formula, space group, case, functional, remark, result
a-SiO2 (4.1 OH/nm²), -, "reaction O-[C3H9Si]* + MoO2Cl2 → O-MoOCl2(O[C3H9Si])* at a full inhibitor layer of hexamethyldisilazane (bound by SiMe3(NHSiMe3) + H* → SiC3H9* + SiC3H11N; 2.8 per nm²), 10 Pa gas pressure, 1.45 nm² cell", transition-state theory on rev-vdW-DF2//r2SCAN+rVV10, not checked against measurements; one patch of a glass that a learned potential made; the slab has a lower form; with estimated vibrations, "log10 k_fwd (k_fwd in s⁻¹, adsorbed reactant) at 400 °C 0.7"
CoSi2 (cobalt disilicide), Fm-3m, "fluorite-type structure, in uniaxial strain normal to (111), lateral lattice held", RPBE, -, true tensile stress at 18% strain 24.8 GPa; true tensile stress at 21% strain 27.6 GPa; true tensile stress at 24% strain 29.8 GPa
pristine Mo(110), -, "reaction Mo(PhEt)2 → C16H19Mo* + H* (by C-H scission; Mo(PhEt)2 = bis(ethylbenzene)molybdenum) at a full inhibitor layer of acetylacetone (enol) (bound by Hacac → C5H7O2* + ½ H2; 3.3 per nm²), 10 Pa gas pressure, 1.54 nm² cell", transition-state theory on rev-vdW-DF2//r2SCAN+rVV10, not checked against measurements; assumes that the H is carried off; with estimated vibrations, "log10(r_net / s⁻¹) per site at 150 °C, competing reactions neglected -20.0; log10(r_net / s⁻¹) per site at 250 °C, competing reactions neglected -16.6; log10(r_net / s⁻¹) per site at 350 °C, competing reactions neglected -14.3"
"O interstitial defect in amorphous InGaZnO4, cooling rate = 270 K/ps", -, "at a site where it rests at charge 0 as a peroxide ion, with O bonded to Ga at 2.10 Å, In at 2.19 Å, Ga at 2.28 Å, and O bonded to In at 2.22 Å, In at 2.24 Å, Fermi level at the conduction band minimum, against ½O2", HSE06 (relaxed in HSE06), "a learned potential made the glass; not checked against measurements, and a related check on crystals missed; one site in one model; includes a lasting rearrangement of the glass", E_f (q = -1) -0.02 eV; E_f (q = -2) -1.37 eV
NiCl2(10-14), -, "reaction Ni(NMe2)2* → Ni vacancy + Ni(NMe2)2(g) at a top Ni atom (originally bonded to 5 Cl), 1.44 nm² cell", rev-vdW-DF2//r2SCAN+rVV10, not checked against measurements; its electronic state is in doubt, ΔE_des of the etch product 2.62 eV
amorphous Si3N4 surface with 4.3 NH2 and 4.3 NH groups per nm², -, "C atom (bonded to 3 H and C; one of 2 alike) of intact adsorbed AlMe2(OiPr), adsorbed at an areal density of 0.86/nm²", r2SCAN+rVV10, "one small patch, and a learned potential made the glass; the surface is metastable, as it has a lower form", d_C-H 1.09 angstrom; C–C bond length 1.52 angstrom; z coordinate relative to the highest non-hydrogen atom of the slab without adsorbate 1.5 angstrom
HF adsorbed on the Si-terminated (112) surface of tetragonal MoSi2, -, -, r2SCAN+rVV10//rev-vdW-DF2, the same calculation in rev-vdW-DF2 missed its lab check, ΔE_ads (negative for stable adsorption) -0.30 eV
Rh(CH2CHCH2)3* dissociation to Rh(CH2CHCH2)2(CH2CHCH)* + H* on H/Rh(111) with an initial coverage of 5.1 H atoms/nm², -, supercell area of 1.57 nm², r2SCAN+rVV10//rev-vdW-DF2, the same calculation in rev-vdW-DF2 missed its lab check on clean surfaces' barriers; the slab's lower magnetic state isn't used, "activation barrier relative to the adsorbed reactant 0.55 eV; TS energy shift, covered minus clean surface, gas-referenced -0.06 eV"
aqueous-phase [Cu(C3H4N2)(H2O)2]+, -, "distorted T-shaped, singlet, ligand bound by 1 ring N, protonated at ring N; ligand, in any protonation state: imidazole", B3LYP-D4/C-PCM with no outer waters, -, O–H bond length for the most positively charged H 0.971 angstrom; zero-point vibrational energy (ZPVE) 318.0 kJ/mol; CN_Cu 3
TaAs (tantalum arsenide), I4_1md, "isolated 0.45 nm thick (112) slab, 4-atomic-layer slab, asymmetrically terminated, topmost layer Ta", RPBE on rescaled r2SCAN geometries, this method missed its lab check on elements' work functions; counted from a Fermi level inside its gap, average work function of the top and bottom surfaces 4.33 eV
wurtzite AlN with Ge replacing Al at the 180° domain wall on (10-10), -, "zigzag inversion domain boundary (IDB*), charge state q = +1, one defect per 93 Å² of wall", PBEsol on r2SCAN+rVV10 geometries, "not checked against measurements; uncorrected for its images' field, which can attract the wall", defect-to-DW binding energy (positive means attraction) 0.015 eV; magnitude of the defect energy difference between the two domains 0.000 eV
bare W(110) surface, -, "Cl atom (in Cl3Mo; bonded to Mo, and to 2 W of the surface) of the adsorbed product of the step MoCl4* → MoCl3* + Cl* (earlier: MoCl5 dissociates at its bond to Cl), adsorbed at an areal density of 0.88/nm²", PBEsol ΔSCF on r2SCAN+rVV10 geometries, "its lab check passed, but had no case like this; the product may have lower forms", chlorine 2p3/2 electron binding energy below the Fermi level after calibration against a single experimental peak 198.93 eV
O-substituted wurtzite Al0.67Sc0.33N (anion-site fraction 6.25%) with compensating cation vacancies (cation-site fraction 2.08%), -, "fully relaxed Al31Sc16N45O3 supercell, one special quasi-random structure", PBEsol, the same calculation in r2SCAN+rVV10 missed its lab check, "ε_∞ perpendicular to c 5.26; electronic contribution-only relative permittivity ε_∞,33, 3 ∥ c 5.50"
the reaction CCH2CH2CCCH2CHC* → CCH2CH2CCCHCHC* + H* on Ru(0001), -, -, RPBE//rev-vdW-DF2, not checked against measurements, "reaction energy E_rxn, non-interacting separate adsorbates -0.02 eV"
sapphire (alumina), -, "Si atom occupying an Al lattice site (SiAl), +1 charge state, 1 × 10²⁰ defects per cm³, excluding phonon scattering by free carriers", HSE06 (partly with r2SCAN force constants) + T-matrix and Boltzmann transport, the same calculation in r2SCAN missed its lab check on dopants that give free carriers; the defect's scattering is probably a little low, in-plane (⊥ c) lattice thermal conductivity at 300 K 35.4 W/(m·K); κ_L ∥ c at 300 K 37.1 W/(m·K)
amorphous Hf2Si, -, melt-quenched, PBEsol, not fully relaxed; a learned potential made the glass, minimum Si–Si interatomic distance 2.27 angstrom; minimum Si–Hf interatomic distance 2.50 angstrom; minimum Hf–Hf interatomic distance 2.70 angstrom
aqueous deprotonation reaction [RuO2(OH)(H2O)2]⁺ → [RuO(OH)4] + H⁺, -, -, r2SCAN-D4/SMD//B3LYP-D4 with no outer waters and a literature proton hydration energy, "the same calculation in ωB97M-V/SMD missed its lab check; the method's mean absolute error on like measurements is 4.0 log units; a closed shell was kept, though an open one is lower", acid dissociation exponent at 25 °C -11.3
gas-phase reaction Ag(hfac)(PMe3) → Ag(hfac) + PMe3, -, hfac: hexafluoroacetylacetonato, a collision-limit estimate on PBE0-D3(BJ), not checked against measurements, upper bound on log10(k∞/s⁻¹) at 200 °C -1.7; upper bound on log10(k∞/s⁻¹) at 300 °C 1.8; upper bound on log10(k∞/s⁻¹) at 400 °C 4.2
"bare, unpassivated (110) RuAl", -, "surface Ru atom (bonded to 6 Al and 4 Ru, and to Cl of the adsorbate; 0.1 Å above the adsorbate-free surface's top heavy atom; one of 4 alike) beside intact adsorbed Si2Cl6, adsorbed at an areal density of 1.00/nm²", PBEsol ΔSCF on r2SCAN+rVV10 geometries, "its lab check passed, but had no case like this; its calibration, in a metal, may not carry over; at best metastable, as a reacted form is lower", ruthenium 3d5/2 electron binding energy below the Fermi level after calibration against a single experimental peak 278.72 eV
[SiCl3(CH2CH2CH3)···Si(NH2)(OSiH3)3]‡ transition state on the gas-phase pathway to SiCl2(NH2)(CH2CH2CH3) + SiCl(OSiH3)3, -, "singlet path, step 1 of 2; second reactant: a molecular model of an amino group on oxide; surface modeled: silicon oxynitride", ωB97X-D3(BJ), -, separation of the silicon and chlorine atoms between which the reaction forms a bond 3.04 angstrom; Si-Cl Mayer bond order (bond formed by the reaction) 0.18
antipolar Pbca-ZrO2 with 18.8% of the host cations replaced by yttrium and 4.69% of the oxygen sites left vacant to compensate, -, "fully relaxed Zr26Y6O61 supercell, one special quasi-random structure", r2SCAN+rVV10, the antipolar phase is strongly distorted; a more distorted form of the stress-free antipolar phase is lower, average QTAIM atomic charge of Y 2.25 e; average QTAIM atomic charge of Zr 2.68 e; average QTAIM atomic charge of O -1.36 e
gas-phase reaction Al(C2H5)2(CH3O) → AlH(C2H5)2 + HCHO, -, -, optB88-vdW//PBE0-D3(BJ), not checked against measurements, 298 K enthalpy of reaction 216.2 kJ/mol
wurtzite-structure Al0.67Sc0.33N with 8.33% of its cation sites occupied by Lu, -, "fully relaxed Al28Sc16Lu4N48 supercell, one special quasi-random structure", LDA, the same calculation in r2SCAN+rVV10 missed its lab check, "ε_∞ perpendicular to c 5.61; electronic contribution-only relative permittivity ε_∞,33, 3 ∥ c 5.90"
"Al-doped Si3Ge (P-4m2, 1.5×10²¹ cm⁻³, 4.17% of Si sites substituted)", -, "ordered alloy, periodic array of neutral dopants, site beside 2 Si and 2 Ge, at the undoped r2SCAN lattice, site symmetry mm2, no spin-orbit coupling", HSE06 on r2SCAN geometries, "not checked against measurements; another form is close in energy, and other methods may prefer it", "VBM position above E_F in the charged, jellium-compensated undoped cell with the same hole count 0.434 eV"